First-principles data

According to r²SCAN, B20 CrSi has a mean Bader basin volume (Cr) of 10.5 Å³ and a mean Bader basin volume (Si) of 14.1 Å³.

At the r²SCAN level, Zr3Se (Pnma) shows a mean Bader basin volume (Zr) of 19.9 Å³ and a mean Bader basin volume (Se) of 23.3 Å³.

According to r²SCAN, Mg₂Ti₃VS₈ (Cm, No. 8) has a mean Bader basin volume (Mg) of 6.3 Å³, a mean Bader basin volume (Ti) of 9.6 Å³, a mean Bader basin volume (V) of 10.7 Å³ and a mean Bader basin volume (S) of 27.8 Å³.

According to r²SCAN, Ca₈Ni₂Ag (P1̄, No. 2) has a mean Bader basin volume (Ca) of 23.0 Å³, a mean Bader basin volume (Ni) of 50.4 Å³ and a mean Bader basin volume (Ag) of 62.0 Å³.

At the r²SCAN level, PrNi₂Sb₂ (I4/mmm, No. 139) shows a mean Bader basin volume (Pr) of 21.8 Å³, a mean Bader basin volume (Ni) of 14.8 Å³ and a mean Bader basin volume (Sb) of 24.9 Å³.

According to r2SCAN+rVV10, CsFeS₂ (Immm, No. 71) has a mean Bader basin volume (Cs) of 37.1 Å³, a mean Bader basin volume (Fe) of 11.4 Å³ and a mean Bader basin volume (S) of 32.4 Å³.

At the r²SCAN level, Zr₃InN (Pmmm, No. 47) shows a mean Bader basin volume (Zr) of 17.5 Å³, a mean Bader basin volume (In) of 29.2 Å³ and a mean Bader basin volume (N) of 12.1 Å³.

At the r2SCAN+rVV10 level, La₃YBi₃ (P2₁3, No. 198) shows a mean Bader basin volume (La) of 26.3 Å³, a mean Bader basin volume (Y) of 20.3 Å³ and a mean Bader basin volume (Bi) of 44.1 Å³.

At the r²SCAN level, La₂Pd₃AlSi₄ (P4̄m2, No. 115) shows a mean Bader basin volume (La) of 20.9 Å³, a mean Bader basin volume (Pd) of 20.6 Å³, a mean Bader basin volume (Al) of 8.8 Å³ and a mean Bader basin volume (Si) of 18.1 Å³.

According to r²SCAN, Sr₃PtGa₂ (Pnma, No. 62) has a mean Bader basin volume (Sr) of 23.4 Å³, a mean Bader basin volume (Pt) of 34.5 Å³ and a mean Bader basin volume (Ga) of 39.4 Å³.

According to r2SCAN+U+rVV10, CeFeI₆ (P3̄1m, No. 162) has a mean Bader basin volume (Ce) of 20.0 Å³, a mean Bader basin volume (Fe) of 13.2 Å³ and a mean Bader basin volume (I) of 47.2 Å³.

At the r2SCAN+U level, AcCr₄Am₃O₁₂ (Pm, No. 6) shows a mean Bader basin volume (Cr) of 7.4 Å³, a mean Bader basin volume (Ac) of 18.9 Å³, a mean Bader basin volume (Am) of 16.8 Å³ and a mean Bader basin volume (O) of 11.2 Å³.

According to r²SCAN, Hg₂VO₃(PO₄) (Cm, No. 8) has a mean Bader basin volume (Hg) of 18.8 Å³, a mean Bader basin volume (V) of 7.6 Å³, a mean Bader basin volume (P) of 2.8 Å³ and a mean Bader basin volume (O) of 15.0 Å³.

According to r²SCAN, Ca₂Cu₄GaGe₃ (P4̄m2, No. 115) has a mean Bader basin volume (Ca) of 13.5 Å³, a mean Bader basin volume (Cu) of 16.0 Å³, a mean Bader basin volume (Ga) of 17.5 Å³ and a mean Bader basin volume (Ge) of 21.0 Å³.

According to r²SCAN, Lu7Te (Cmcm) has a mean Bader basin volume (Lu) of 27.0 Å³ and a mean Bader basin volume (Te) of 36.0 Å³.

According to r²SCAN, Sr₆TiO₈ (Fm3̄m, No. 225) has a mean Bader basin volume (Sr) of 17.3 Å³, a mean Bader basin volume (Ti) of 7.3 Å³ and a mean Bader basin volume (O) of 17.1 Å³.

According to r²SCAN, Ca₂MnPd₇P₃ (I4̄m2, No. 119) has a mean Bader basin volume (Ca) of 12.8 Å³, a mean Bader basin volume (Mn) of 11.6 Å³, a mean Bader basin volume (Pd) of 18.6 Å³ and a mean Bader basin volume (P) of 17.2 Å³.

At the r2SCAN+U level, Cs₄TlNp₃O₁₂ (I4/mmm, No. 139) shows a mean Bader basin volume (Cs) of 30.1 Å³, a mean Bader basin volume (Tl) of 24.6 Å³, a mean Bader basin volume (Np) of 14.2 Å³ and a mean Bader basin volume (O) of 14.5 Å³.

According to r²SCAN, ZrPd8Al2 (C2/m) has a mean Bader basin volume (Zr) of 12.5 Å³, a mean Bader basin volume (Pd) of 17.7 Å³ and a mean Bader basin volume (Al) of 6.3 Å³.

According to r²SCAN, LiAuSe (Fddd, No. 70) has a mean Bader basin volume (Li) of 3.9 Å³, a mean Bader basin volume (Au) of 28.0 Å³ and a mean Bader basin volume (Se) of 32.7 Å³.

At the r²SCAN level, CaBe2Ge2-type CeNi₂As₂ shows a mean Bader basin volume (Ce) of 19.4 Å³, a mean Bader basin volume (Ni) of 12.9 Å³ and a mean Bader basin volume (As) of 18.7 Å³.

At the r2SCAN+rVV10 level, Rb3Pu2TiSe6 (C2/m) shows a mean Bader basin volume (Rb) of 28.1 Å³, a mean Bader basin volume (Pu) of 21.8 Å³, a mean Bader basin volume (Ti) of 11.5 Å³ and a mean Bader basin volume (Se) of 36.0 Å³.

At the r²SCAN level, Ca₁₂Al₁₄O₃₃ (I4̄, No. 82) shows a mean Bader basin volume (Ca) of 12.9 Å³, a mean Bader basin volume (Al) of 3.5 Å³ and a mean Bader basin volume (O) of 18.6 Å³.

According to r²SCAN, Mn₂AuGa (P4/mmm, No. 123) has a mean Bader basin volume (Mn) of 12.1 Å³, a mean Bader basin volume (Au) of 21.9 Å³ and a mean Bader basin volume (Ga) of 15.8 Å³.

At the r²SCAN level, ordered Na₀.₇₅Li₀.₂₅AgCl₂ (R3̄m, No. 166) shows a mean Bader basin volume (Na) of 8.9 Å³, a mean Bader basin volume (Li) of 4.1 Å³, a mean Bader basin volume (Ag) of 19.5 Å³ and a mean Bader basin volume (Cl) of 28.7 Å³.

According to r2SCAN+rVV10, MgGa2Se2S2 (R-3m) has a mean Bader basin volume (Mg) of 5.6 Å³, a mean Bader basin volume (Ga) of 13.9 Å³, a mean Bader basin volume (Se) of 32.7 Å³ and a mean Bader basin volume (S) of 29.3 Å³.

At the r²SCAN level, tetragonal tungsten bronze K₂YNb₅O₁₅ shows a mean Bader basin volume (K) of 18.6 Å³, a mean Bader basin volume (Y) of 12.7 Å³, a mean Bader basin volume (Nb) of 8.9 Å³ and a mean Bader basin volume (O) of 14.2 Å³.

At the r²SCAN level, Y₄MgIn₃ (I4/mmm, No. 139) shows a mean Bader basin volume (Y) of 19.5 Å³, a mean Bader basin volume (Mg) of 20.3 Å³ and a mean Bader basin volume (In) of 38.1 Å³.

According to r²SCAN, K₂Ir(IO₃)₆ (R3̄, No. 148) has a mean Bader basin volume (K) of 19.5 Å³, a mean Bader basin volume (Ir) of 12.0 Å³, a mean Bader basin volume (I) of 16.3 Å³ and a mean Bader basin volume (O) of 14.8 Å³.

At the r²SCAN level, SrZr4(AsO4)6 (R-3) shows a mean Bader basin volume (Sr) of 19.5 Å³, a mean Bader basin volume (Zr) of 10.1 Å³, a mean Bader basin volume (As) of 7.7 Å³ and a mean Bader basin volume (O) of 17.4 Å³.

According to r2SCAN+U+rVV10, NaFe2Br8 (P-1) has a mean Bader basin volume (Na) of 9.9 Å³, a mean Bader basin volume (Fe) of 12.3 Å³ and a mean Bader basin volume (Br) of 39.3 Å³.

At the r²SCAN level, YNi₂P₂ (P4/nmm, No. 129) shows a mean Bader basin volume (Y) of 13.9 Å³, a mean Bader basin volume (Ni) of 11.9 Å³ and a mean Bader basin volume (P) of 16.6 Å³.